Relaxed structures from a DFT study of Co at the coincidence interface of Ir(111) with Ti(0001)

They can include metastable forms and reference structures, such as a clean host or a free molecule. Learned potentials proposed many of the starting structures, and made any amorphous part.

A slab (CoIr96Ti52, net moment 11 μB), relaxed in r2SCAN with the first 29 atoms held:
149
Lattice="10.8748 0 0 -5.4374 9.4178 0 0 0 33.02" pbc="T T F"
Ti -0.003 6.283 13.247
Ti 9.043 0.296 13.292
Ti 1.164 1.442 13.292
Ti 4.13 2.063 13.284
Ti 7.022 2.554 13.284
Ti -1.007 3.311 13.296
Ti 2.098 4.223 13.311
Ti 5.151 4.813 13.284
Ti -2.836 5.494 13.311
Ti 3.072 6.899 13.296
Ti 6.096 7.692 13.292
Ti -2.074 8.638 13.296
Ti 0.731 9.131 13.311
Ir 4.12 0.722 15.404
Ir 6.867 0.849 15.409
Ir 2.732 3.05 15.409
Ir 5.435 3.143 15.382
Ir 0.083 3.153 15.443
Ir 8.189 3.216 15.404
Ir -1.328 5.503 15.405
Ir 1.335 5.525 15.405
Ir 3.995 5.492 15.404
Ir 6.705 5.531 15.409
Ir -2.756 7.773 15.443
Ir -0.016 7.82 15.405
Ir 2.665 7.922 15.443
Ir 1.378 0.697 15.53
Ir 9.582 0.853 15.53
Ir 5.344 7.88 15.53
Co 7.401 1.582 5.025
Ti 6.744 4.133 6.445
Ti 2.463 8.84 6.416
Ti 10.817 0.014 6.505
Ti 0.873 2.883 6.494
Ti 3.779 3.678 6.493
Ti -1.252 5.061 6.457
Ti 1.624 5.824 6.493
Ti -3.325 7.215 6.546
Ti -0.401 8.014 6.478
Ti 2.845 0.705 6.559
Ti 4.673 6.561 6.552
Ti 5.865 1.45 6.675
Ti 8.752 2.145 6.725
Ti 2.102 4.13 8.632
Ti 5.082 4.823 8.642
Ti -2.948 5.477 8.623
Ti -0.068 6.296 8.634
Ti 2.917 7.012 8.601
Ti 9.204 0.34 8.749
Ti 1.14 1.222 8.688
Ti 4.067 1.97 8.701
Ti -0.761 3.46 8.692
Ti 5.926 7.797 8.7
Ti -2.021 8.476 8.672
Ti 0.884 9.092 8.71
Ti 7.066 2.691 8.858
Ti 2.854 0.743 11.036
Ti 5.77 1.384 11.032
Ti 8.84 2.114 11.008
Ti 0.865 2.989 11.011
Ti 3.776 3.685 11.039
Ti -1.255 5.032 10.997
Ti 1.689 5.835 10.981
Ti 4.619 6.56 11.017
Ti -3.268 7.188 11.004
Ti -0.461 7.966 11.012
Ti 2.44 8.646 11.015
Ti 6.721 4.381 11.057
Ti -5.427 9.415 11.088
Ir 5.451 0.018 17.704
Ir 8.162 0.047 17.728
Ir 1.389 2.331 17.727
Ir 4.093 2.348 17.708
Ir -1.35 2.399 17.729
Ir 6.795 2.38 17.708
Ir 0.018 4.713 17.701
Ir 2.72 4.694 17.704
Ir 5.417 4.704 17.707
Ir 8.134 4.721 17.704
Ir -1.373 7.051 17.701
Ir 1.347 7.086 17.701
Ir 4.036 7.059 17.729
Ir 6.754 7.054 17.727
Ir -2.692 9.392 17.729
Ir -0.002 0.004 17.76
Ir 0.003 1.578 19.936
Ir 2.73 1.56 19.926
Ir 5.445 1.572 19.921
Ir 8.161 1.591 19.927
Ir -1.359 3.944 19.923
Ir 1.358 3.922 19.924
Ir 4.071 3.921 19.92
Ir 6.792 3.937 19.921
Ir -2.726 6.287 19.924
Ir -0.001 6.283 19.921
Ir 2.703 6.277 19.923
Ir 5.418 6.28 19.927
Ir -4.077 8.632 19.936
Ir -1.348 8.629 19.923
Ir 1.364 8.64 19.924
Ir 4.071 8.639 19.936
Ir 4.08 0.789 22.147
Ir 6.796 0.789 22.147
Ir 2.717 3.143 22.148
Ir 5.436 3.143 22.142
Ir 8.153 3.146 22.147
Ir 4.076 5.495 22.147
Ir 6.795 5.498 22.148
Ir 1.361 0.788 22.152
Ir 9.513 0.791 22.152
Ir -0.001 3.147 22.151
Ir -1.36 5.498 22.151
Ir 1.357 5.498 22.151
Ir 5.435 7.85 22.152
Ir -2.717 7.85 22.152
Ir -0.001 7.852 22.151
Ir 2.714 7.85 22.152
Ir -0.001 0.005 24.358
Ir 2.72 0.003 24.358
Ir 5.438 0.004 24.359
Ir 8.154 0.005 24.359
Ir -1.361 2.361 24.358
Ir 1.359 2.358 24.359
Ir 4.078 2.358 24.357
Ir 6.795 2.361 24.357
Ir -2.721 4.715 24.359
Ir -0.002 4.714 24.361
Ir 2.717 4.711 24.359
Ir 5.434 4.712 24.357
Ir -4.08 7.067 24.359
Ir -1.359 7.067 24.361
Ir 1.358 7.067 24.361
Ir 4.075 7.066 24.358
Ir 0 1.574 26.53
Ir 2.718 1.573 26.529
Ir 5.439 1.574 26.529
Ir 8.157 1.574 26.529
Ir -1.362 3.929 26.531
Ir 1.357 3.927 26.531
Ir 4.077 3.926 26.529
Ir 6.795 3.93 26.529
Ir -2.72 6.286 26.532
Ir -0.001 6.283 26.532
Ir 2.719 6.28 26.531
Ir 5.436 6.283 26.529
Ir -4.079 8.637 26.529
Ir -1.359 8.639 26.531
Ir 1.361 8.636 26.532
Ir 4.078 8.637 26.53

A slab (CoIr96Ti52, net moment 13.5 μB), relaxed in r2SCAN with the first 29 atoms held:
149
Lattice="10.8748 0 0 -5.4374 9.4178 0 0 0 33.02" pbc="T T F"
Ti -0.003 6.283 13.247
Ti 9.043 0.296 13.292
Ti 1.164 1.442 13.292
Ti 4.13 2.063 13.284
Ti 7.022 2.554 13.284
Ti -1.007 3.311 13.296
Ti 2.098 4.223 13.311
Ti 5.151 4.813 13.284
Ti -2.836 5.494 13.311
Ti 3.072 6.899 13.296
Ti 6.096 7.692 13.292
Ti -2.074 8.638 13.296
Ti 0.731 9.131 13.311
Ir 4.12 0.722 15.404
Ir 6.867 0.849 15.409
Ir 2.732 3.05 15.409
Ir 5.435 3.143 15.382
Ir 0.083 3.153 15.443
Ir 8.189 3.216 15.404
Ir -1.328 5.503 15.405
Ir 1.335 5.525 15.405
Ir 3.995 5.492 15.404
Ir 6.705 5.531 15.409
Ir -2.756 7.773 15.443
Ir -0.016 7.82 15.405
Ir 2.665 7.922 15.443
Ir 1.378 0.697 15.53
Ir 9.582 0.853 15.53
Ir 5.344 7.88 15.53
Ti 2.01 8.89 5.481
Ti 2.846 0.813 6.497
Ti 5.702 1.525 6.545
Ti 0.73 2.893 6.478
Ti 6.809 4.285 6.537
Ti -1.197 5.069 6.48
Ti 4.686 6.486 6.497
Ti -3.331 7.264 6.515
Ti -0.549 8.023 6.488
Ti 5.443 9.401 6.473
Ti 8.595 1.909 6.65
Ti 3.726 3.691 6.593
Ti 1.647 6.137 6.589
Co 3.442 8.389 7.066
Ti 1.083 9.084 8.399
Ti -0.94 3.398 8.636
Ti 1.937 4.124 8.621
Ti -2.901 5.6 8.647
Ti 1.206 1.249 8.671
Ti 4.103 1.908 8.717
Ti 5.1 4.824 8.679
Ti -0.063 6.332 8.689
Ti 5.869 7.774 8.674
Ti -2.096 8.572 8.668
Ti 7.048 2.619 8.75
Ti 3.004 6.873 8.836
Ti 9.284 0.448 8.877
Ti 5.805 1.373 11.018
Ti 0.815 2.968 10.999
Ti 3.745 3.71 11.018
Ti -1.247 5.035 10.995
Ti 1.668 5.797 11.011
Ti -3.26 7.209 10.998
Ti -0.446 8.033 10.969
Ti 2.374 8.669 10.978
Ti 2.847 0.763 11.057
Ti 8.8 2.154 11.054
Ti 6.738 4.336 11.05
Ti 4.7 6.557 11.057
Ti -5.394 9.4 11.099
Ir 5.451 0.018 17.703
Ir 8.162 0.047 17.728
Ir 1.389 2.331 17.727
Ir 4.093 2.348 17.707
Ir -1.35 2.399 17.73
Ir 6.795 2.379 17.707
Ir 0.018 4.713 17.701
Ir 2.72 4.694 17.704
Ir 5.417 4.704 17.707
Ir 8.135 4.721 17.704
Ir -1.373 7.051 17.701
Ir 1.347 7.087 17.702
Ir 4.035 7.059 17.729
Ir 6.753 7.054 17.727
Ir -2.693 9.392 17.729
Ir -0.002 0.005 17.76
Ir 0.003 1.578 19.936
Ir 2.73 1.56 19.926
Ir 5.445 1.572 19.92
Ir 8.161 1.592 19.927
Ir -1.359 3.944 19.923
Ir 1.359 3.922 19.924
Ir 4.071 3.922 19.92
Ir 6.792 3.937 19.921
Ir -2.726 6.287 19.924
Ir -0.001 6.283 19.921
Ir 2.703 6.277 19.923
Ir 5.418 6.28 19.927
Ir -4.077 8.632 19.936
Ir -1.348 8.629 19.923
Ir 1.364 8.641 19.924
Ir 4.072 8.639 19.936
Ir 4.079 0.789 22.147
Ir 6.795 0.789 22.148
Ir 2.717 3.143 22.148
Ir 5.436 3.143 22.142
Ir 8.153 3.146 22.147
Ir 4.075 5.495 22.147
Ir 6.795 5.498 22.148
Ir 1.361 0.789 22.152
Ir 9.513 0.791 22.152
Ir -0.002 3.147 22.151
Ir -1.36 5.498 22.151
Ir 1.357 5.498 22.151
Ir 5.435 7.85 22.152
Ir -2.717 7.85 22.152
Ir -0.001 7.852 22.151
Ir 2.714 7.85 22.152
Ir -0.002 0.005 24.358
Ir 2.719 0.003 24.358
Ir 5.438 0.004 24.359
Ir 8.154 0.005 24.359
Ir -1.361 2.361 24.358
Ir 1.359 2.358 24.359
Ir 4.078 2.358 24.357
Ir 6.795 2.361 24.357
Ir -2.722 4.715 24.359
Ir -0.002 4.714 24.361
Ir 2.716 4.711 24.359
Ir 5.434 4.712 24.357
Ir -4.08 7.067 24.359
Ir -1.359 7.067 24.361
Ir 1.357 7.067 24.361
Ir 4.075 7.066 24.358
Ir -0.001 1.574 26.53
Ir 2.718 1.573 26.529
Ir 5.439 1.574 26.529
Ir 8.156 1.574 26.529
Ir -1.362 3.929 26.531
Ir 1.357 3.927 26.531
Ir 4.077 3.926 26.529
Ir 6.795 3.93 26.529
Ir -2.72 6.286 26.532
Ir -0.001 6.283 26.532
Ir 2.719 6.281 26.531
Ir 5.436 6.283 26.529
Ir -4.079 8.637 26.529
Ir -1.359 8.639 26.531
Ir 1.361 8.636 26.532
Ir 4.077 8.637 26.53
